Simulation summary

Within DFT (PBEsol), BaSr2RuSb2O6 in P3m1 is found to have a ΔEf of -1.78 eV per atom.